First-principles data

Calculations on H₂O₂-mediated oxidation of the SiGe model compound Si(GeH₃)(SiH₃)(OH)–H at the Si–H bond in water (3 further explicit waters, etchant at 1 mol/L, an alternative to the lowest path found, multistep oxidation) with PBE0-D3(BJ)/SMD//B3LYP-D4 (remark: this method missed its lab check) yield a ΔG‡ at 25 °C (maximum rise in G from the reactants or any prior minimum) of 118.6 kJ mol⁻¹.
Calculations on the aqueous cleavage of the Ge-Sn bond of GeF3-SnH3 (a cluster model of GeSn) by HF (3 further explicit waters, etchant at 1 mol/L, associative path) with LC-ωPBE-D3(BJ)/SMD//B3LYP-D4 (remark: this method missed its lab check) yield a ΔG‡ at 25 °C (maximum rise in G from the reactants or any prior minimum) of 201.2 kJ mol⁻¹ and a per-bond log10 TST rate (rate in s⁻¹) for 1 M etchant at T = 25 °C of -22.5.
Calculations on the aqueous cleavage of the P-O bond of PO(OH)2-OPO(OH)2 (a cluster model of phosphosilicate glass) by OH⁻ (3 further explicit waters, etchant at 1 mol/L, an alternative to the lowest path found, direct path with no adduct) with LC-ωPBE-D3(BJ)/SMD//B3LYP-D4 (remark: this method missed its lab check) yield a ΔG‡ at 25 °C (maximum rise in G from the reactants or any prior minimum) of 125.7 kJ mol⁻¹.
Calculations on the aqueous cleavage of the Si-O bond of Si(CH2Cl)(OH)2-OSiH3 (a cluster model of a low-k film or a silane's monolayer) by acid hydrolysis with H3O⁺ (3 further explicit waters, etchant at 1 mol/L, associative path) with r2SCAN-D4/SMD//B3LYP-D4 (remark: this method missed its lab check; probably too high, as the hydronium must stay beside the bond) yield a ΔG‡ at 25 °C (maximum rise in G from the reactants or any prior minimum) of 88.7 kJ mol⁻¹ and a per-bond log10 TST rate (rate in s⁻¹) for 1 M etchant at T = 25 °C of -2.8.
With ωB97M-V/SMD//B3LYP-D4, we obtain for the aqueous cleavage of the Si-F bond of Si(OSiH3)3-F (a cluster model of fluorinated SiO2) by water (3 further explicit waters, in pure water, associative path) (remark: this method missed its lab check) a ΔG‡ at 25 °C (maximum rise in G from the reactants or any prior minimum) of 66.2 kJ mol⁻¹ and a log10 of the pseudo-first-order Eyring rate constant per bond in s⁻¹ at 25 °C in pure water of 1.2.
With ωB97M-V/SMD//B3LYP-D4, we obtain for HF attack on a Si(OH)₃-OSiH₃ cluster representing SiO₂ with Si–O bond rupture in aqueous medium (6 further explicit waters, etchant at 1 mol/L, associative path) (remark: this method missed its lab check) a ΔG‡ at 25 °C (maximum rise in G from the reactants or any prior minimum) of 56.1 kJ mol⁻¹, a per-bond log10 TST rate (rate in s⁻¹) for 1 M etchant at T = 25 °C of 3.0 and a per-bond log_10(k_TST/L mol⁻¹ s⁻¹) at 25 °C in the dilute limit of 3.0.
Calculations on B–F cleavage of [BF₃-F]⁻(aq) by OH⁻(aq) (3 further explicit waters, etchant at 1 mol/L, direct path with no adduct) with LC-ωPBE-D3(BJ)/SMD//B3LYP-D4 (remark: this method missed its lab check; continuum solvation is poor at so high a charge) yield a ΔG‡ at 25 °C (maximum rise in G from the reactants or any prior minimum) of 204.8 kJ mol⁻¹ and a per-bond log10 TST rate (rate in s⁻¹) for 1 M etchant at T = 25 °C of -23.1.
Calculations on the aqueous cleavage of the Si-O bond of Si(OSi(OH)3)F2-OSi(OH)3 (a cluster model of SiO2) by H3PO4 (3 further explicit waters, etchant at 1 mol/L, associative path) with LC-ωPBE-D3(BJ)/SMD//B3LYP-D4 (remark: this method missed its lab check) yield a ΔG‡ at 25 °C (maximum rise in G from the reactants or any prior minimum) of 43.4 kJ mol⁻¹ and a per-bond log10 TST rate (rate in s⁻¹) for 1 M etchant at T = 25 °C of 5.2.
Calculations on the aqueous cleavage of the Sc-N bond of Sc(OH)2(H2O)-NHSc(OH)2(H2O) (a cluster model of ScN) by H2O2 (keeping its O-O bond) (3 further explicit waters, etchant at 1 mol/L, an alternative to the lowest path found, a path on which the metal first binds the new group) with PBE0-D3(BJ)/SMD//B3LYP-D4 (remark: this method missed its lab check; the metal has fewer neighbors than in many solids, so may react far more easily than its film; the metal may hold too few waters; ωB97M-V's barriers on metals are below measured ones; forms with a further bridge, which can be much lower, were left out) yield a ΔG‡ at 25 °C (maximum rise in G from the reactants or any prior minimum) of 51.9 kJ mol⁻¹.
Calculations on H₃O⁺-mediated Al–O bond hydrolysis in AlF₂(H₂O)–OAl(OH)₂(H₂O) (Al₂O₃ cluster model) in aqueous solution (3 further explicit waters, etchant at 1 mol/L, hydrolysis) with ωB97M-V/SMD//B3LYP-D4 (remark: this method missed its lab check; the metal has fewer neighbors than in many solids, so may react far more easily than its film; the metal may hold too few waters; ωB97M-V's barriers on metals are below measured ones; forms with a further bridge, which can be much lower, were left out) yield a ΔG‡ at 25 °C (maximum rise in G from the reactants or any prior minimum) of 53.0 kJ mol⁻¹ and a per-bond log10 TST rate (rate in s⁻¹) for 1 M etchant at T = 25 °C of 3.5.
Calculations on F⁻-induced Ti–N scission under aqueous conditions in the TiF₃-NH₂ cluster model of an oxidized titanium nitride surface (3 further explicit waters, etchant at 1 mol/L, a path on which the metal first binds the new group) with LC-ωPBE-D3(BJ)/SMD//B3LYP-D4 (remark: this method missed its lab check; the metal has fewer neighbors than in many solids, so may react far more easily than its film; the metal may hold too few waters; ωB97M-V's barriers on metals are below measured ones) yield a ΔG‡ at 25 °C (maximum rise in G from the reactants or any prior minimum) of 39.1 kJ mol⁻¹ and a per-bond log10 TST rate (rate in s⁻¹) for 1 M etchant at T = 25 °C of 6.0.
With LC-ωPBE-D3(BJ)/SMD//B3LYP-D4, we obtain for the aqueous-phase oxidation of GaCl₂(H₂O)-SbH₂ (a model cluster for GaSb) with H₂O₂ at the Ga-Sb bond (3 further explicit waters, etchant at 1 mol/L, an alternative to the lowest path found, one-step oxidation) (remark: this method missed its lab check; the metal has fewer neighbors than in many solids, so may react far more easily than its film; the metal may hold too few waters; ωB97M-V's barriers on metals are below measured ones) a ΔG‡ at 25 °C (maximum rise in G from the reactants or any prior minimum) of 137.8 kJ mol⁻¹.
Calculations on the aqueous cleavage of the Si-N bond of Si(OH)3-N(CH3)2 (a cluster model of SiCN) by HF with H3O⁺ (3 further explicit waters, etchant at 1 mol/L, its parts already together, associative path) with ωB97M-V/C-PCM//B3LYP-D4 (remark: this method missed its lab check; ωB97M-V's Si-N barriers are far below those from measured etch rates) yield a ΔG‡ at 25 °C (maximum rise in G from the reactants or any prior minimum) of 38.8 kJ mol⁻¹ and a per-bond log10 TST rate (rate in s⁻¹) for 1 M preassociated etchant at T = 25 °C of 6.0.
With ωB97M-V/SMD//B3LYP-D4, we obtain for the wet-etch reaction in which aqueous OH⁻ breaks the Ge-Ge bond of germanium modeled as a Ge(GeH₃)₃-GeH₃ cluster (3 further explicit waters, etchant at 1 mol/L, direct path with no adduct) (remark: this method missed its lab check; ωB97M-V's barriers for Ge and SiGe are far above those from measured etch rates) a ΔG‡ at 25 °C (maximum rise in G from the reactants or any prior minimum) of 121.6 kJ mol⁻¹, a per-bond log10 TST rate (rate in s⁻¹) for 1 M etchant at T = 25 °C of -8.5 and a per-bond log_10(k_TST/L mol⁻¹ s⁻¹) at 25 °C in the dilute limit of -8.5.
Calculations on the NH₃-aided aqueous reaction of water with the InAs model cluster In(OH)₂(H₂O)-AsH₂ that breaks the In–As bond (3 further explicit waters, etchant at 1 mol/L, a path on which the metal first binds the new group) with ωB97M-V/C-PCM//B3LYP-D4 (remark: this method missed its lab check; the metal has fewer neighbors than in many solids, so may react far more easily than its film; the metal may hold too few waters; ωB97M-V's barriers on metals are below measured ones) yield a ΔG‡ at 25 °C (maximum rise in G from the reactants or any prior minimum) of 124.1 kJ mol⁻¹ and a per-bond log10 TST rate (rate in s⁻¹) for 1 M etchant at T = 25 °C of -8.9.
With r2SCAN-D4/SMD//B3LYP-D4, we obtain for the aqueous cleavage of the Si-Si bond of SiH3-SiH3 (a cluster model of silicon) by water (helped by HF) (3 further explicit waters, etchant at 1 mol/L, direct path with no adduct) (remark: this method missed its lab check) a ΔG‡ at 25 °C (maximum rise in G from the reactants or any prior minimum) of 133.5 kJ mol⁻¹ and a per-bond log10 TST rate (rate in s⁻¹) for 1 M etchant at T = 25 °C of -10.6.
Calculations on Si-H cleavage by HF(aq) in Si(OH)F₂-H (3 further explicit waters, etchant at 1 mol/L, associative path) with ωB97M-V/C-PCM//B3LYP-D4 (remark: this method missed its lab check) yield a ΔG‡ at 25 °C (maximum rise in G from the reactants or any prior minimum) of 68.3 kJ mol⁻¹ and a per-bond log10 TST rate (rate in s⁻¹) for 1 M etchant at T = 25 °C of 0.8.
Calculations on the aqueous cleavage of the B-O bond of B(OH)2-OPO(OH)2 (a cluster model of borophosphosilicate glass) by acid hydrolysis with H3O⁺ (3 further explicit waters, etchant at 1 mol/L, an alternative to the lowest path found, associative path) with LC-ωPBE-D3(BJ)/SMD//B3LYP-D4 (remark: this method missed its lab check; probably too high, as the hydronium must stay beside the bond) yield a ΔG‡ at 25 °C (maximum rise in G from the reactants or any prior minimum) of 48.0 kJ mol⁻¹.
Calculations on Si–O scission (cluster: Si(CH₃)(OH)₂-OSiH₃, model for: low-k SiCOH, etchant: aq. F⁻) (3 further explicit waters, etchant at 1 mol/L, associative path) with PBE0-D3(BJ)/SMD//B3LYP-D4 (remark: this method missed its lab check) yield a ΔG‡ at 25 °C (maximum rise in G from the reactants or any prior minimum) of 66.6 kJ mol⁻¹ and a per-bond log10 TST rate (rate in s⁻¹) for 1 M etchant at T = 25 °C of 1.1.
With ωB97M-V/C-PCM//B3LYP-D4, we obtain for the aqueous-phase oxidation of Ge(GeH₃)₂(OH)-SiH₃ (a model cluster for SiGe) with H₂O₂ at the Ge-Si bond (3 further explicit waters, etchant at 1 mol/L, multistep oxidation) (remark: this method missed its lab check; ωB97M-V's barriers for Ge and SiGe are far above those from measured etch rates) a ΔG‡ at 25 °C (maximum rise in G from the reactants or any prior minimum) of 92.8 kJ mol⁻¹ and a per-bond log10 TST rate (rate in s⁻¹) for 1 M etchant at T = 25 °C of -3.5.
With ωB97M-V/C-PCM//B3LYP-D4, we obtain for the aqueous cleavage of the B-O bond of B(OH)2-OB(OH)2 (a cluster model of B2O3) by HF with H3O⁺ (3 further explicit waters, etchant at 1 mol/L, its parts already together, associative path) (remark: this method missed its lab check) a ΔG‡ at 25 °C (maximum rise in G from the reactants or any prior minimum) of 54.9 kJ mol⁻¹ and a per-bond log10 TST rate (rate in s⁻¹) for 1 M preassociated etchant at T = 25 °C of 3.2.
Calculations on the aqueous-phase oxidation of Si(GeH₃)(OH)₂-GeH₃ (a model cluster for SiGe) with Cl₂ at the Si-Ge bond (3 further explicit waters, etchant at 1 mol/L, one-step oxidation) with PBE0-D3(BJ)/SMD//B3LYP-D4 (remark: this method missed its lab check; ωB97M-V's barriers for Ge and SiGe are far above those from measured etch rates) yield a ΔG‡ at 25 °C (maximum rise in G from the reactants or any prior minimum) of 54.2 kJ mol⁻¹ and a per-bond log10 TST rate (rate in s⁻¹) for 1 M etchant at T = 25 °C of 3.3.
With LC-ωPBE-D3(BJ)/SMD//B3LYP-D4, we obtain for Ge-Si bond breaking by OH⁻(aq) in SiGe modeled as a Ge(GeH₃)(SiH₃)(OH)-SiH₃ cluster (3 further explicit waters, etchant at 1 mol/L, associative path) (remark: this method missed its lab check; ωB97M-V's barriers for Ge and SiGe are far above those from measured etch rates) a ΔG‡ at 25 °C (maximum rise in G from the reactants or any prior minimum) of 99.7 kJ mol⁻¹ and a per-bond log10 TST rate (rate in s⁻¹) for 1 M etchant at T = 25 °C of -4.7.
With r2SCAN-D4/SMD//B3LYP-D4, we obtain for the aqueous cleavage of the Ga-N bond of [Ga(OH)3-NH2]⁻ (a cluster model of GaN in an alkali) by OH⁻ (3 further explicit waters, etchant at 1 mol/L, hydrolysis) (remark: this method missed its lab check; continuum solvation is poor at so high a charge; the metal has fewer neighbors than in many solids, so may react far more easily than its film; the metal may hold too few waters; ωB97M-V's barriers on metals are below measured ones) a ΔG‡ at 25 °C (maximum rise in G from the reactants or any prior minimum) of 9.1 kJ mol⁻¹ and a per-bond log10 TST rate (rate in s⁻¹) for 1 M etchant at T = 25 °C of 11.2.
Calculations on the cleavage of the Ge–Sn bond by aqueous F⁻ in the Ge(OH)₃-SnH₃ cluster model of GeSn (3 further explicit waters, etchant at 1 mol/L, associative path) with LC-ωPBE-D3(BJ)/SMD//B3LYP-D4 (remark: this method missed its lab check) yield a ΔG‡ at 25 °C (maximum rise in G from the reactants or any prior minimum) of 120.0 kJ mol⁻¹ and a per-bond log10 TST rate (rate in s⁻¹) for 1 M etchant at T = 25 °C of -8.2.
With ωB97M-V/C-PCM//B3LYP-D4, we obtain for the H₃O⁺-promoted hydrolysis of the Si–N bond of the Si3N4 model cluster Si(OH)₂F-NHSiH₃ in water (3 further explicit waters, etchant at 1 mol/L, associative path) (remark: this method missed its lab check; ωB97M-V's Si-N barriers are far below those from measured etch rates) a ΔG‡ at 25 °C (maximum rise in G from the reactants or any prior minimum) of 37.4 kJ mol⁻¹ and a per-bond log10 TST rate (rate in s⁻¹) for 1 M etchant at T = 25 °C of 6.2.
With ωB97M-V/SMD//B3LYP-D4, we obtain for the aqueous cleavage of the Si-Si bond of SiH2(OH)-SiH(SiH3)2 (a cluster model of silicon) by HF2⁻ (3 further explicit waters, etchant at 1 mol/L, associative path) (remark: this method missed its lab check) a ΔG‡ at 25 °C (maximum rise in G from the reactants or any prior minimum) of 49.7 kJ mol⁻¹, a per-bond log10 TST rate (rate in s⁻¹) for 1 M etchant at T = 25 °C of 4.1 and a per-bond log_10(k_TST/L mol⁻¹ s⁻¹) at 25 °C in the dilute limit of 4.1.
With r2SCAN-D4/SMD//B3LYP-D4, we obtain for the breaking of the silicon–silicon bond in SiH₃-SiH₃ (a molecular model of silicon) by the H₂F₃⁻ ion in water (3 further explicit waters, etchant at 1 mol/L, associative path) (remark: this method missed its lab check) a ΔG‡ at 25 °C (maximum rise in G from the reactants or any prior minimum) of 86.3 kJ mol⁻¹ and a per-bond log10 TST rate (rate in s⁻¹) for 1 M etchant at T = 25 °C of -2.3.
With PBE0-D3(BJ)/SMD//B3LYP-D4, we obtain for the aqueous-phase reaction of HF with the borosilicate glass cluster model SiF₃-OB(OH)₃⁻ that breaks the Si–O bond (3 further explicit waters, etchant at 1 mol/L, associative path) (remark: this method missed its lab check) a ΔG‡ at 25 °C (maximum rise in G from the reactants or any prior minimum) of 28.1 kJ mol⁻¹ and a per-bond log10 TST rate (rate in s⁻¹) for 1 M etchant at T = 25 °C of 7.9.
With LC-ωPBE-D3(BJ)/SMD//B3LYP-D4, we obtain for the aqueous cleavage of the Si-C bond of Si(OH)3-C2H5 (a cluster model of a low-k film, as made or after a plasma) by water (3 further explicit waters, in pure water, dissociative path) (remark: this method missed its lab check) a ΔG‡ at 25 °C (maximum rise in G from the reactants or any prior minimum) of 205.3 kJ mol⁻¹ and a log10 of the pseudo-first-order Eyring rate constant per bond in s⁻¹ at 25 °C in pure water of -23.2.
With ωB97M-V/C-PCM//B3LYP-D4, we obtain for the aqueous cleavage of the Si-C bond of SiF3-CH2CH2SiH3 (a cluster model of SiC or SiCO) by water (3 further explicit waters, in pure water, an alternative to the lowest path found, associative path) (remark: this method missed its lab check) a ΔG‡ at 25 °C (maximum rise in G from the reactants or any prior minimum) of 157.8 kJ mol⁻¹.
With LC-ωPBE-D3(BJ)/SMD//B3LYP-D4, we obtain for the aqueous cleavage of the Mo-O bond of MoO2(OH)-OMoO2OH (a cluster model of MoO3) by acid hydrolysis with H3O⁺ (3 further explicit waters, etchant at 1 mol/L, hydrolysis) (remark: this method missed its lab check; rough, as its top isn't a saddle; probably too high, as the hydronium must stay beside the bond; the metal has fewer neighbors than in many solids, so may react far more easily than its film; the metal may hold too few waters; ωB97M-V's barriers on metals are below measured ones; forms with a further bridge, which can be much lower, were left out) a ΔG‡ at 25 °C (maximum rise in G from the reactants or any prior minimum) of 55.8 kJ mol⁻¹ and a per-bond log10 TST rate (rate in s⁻¹) for 1 M etchant at T = 25 °C of 3.0.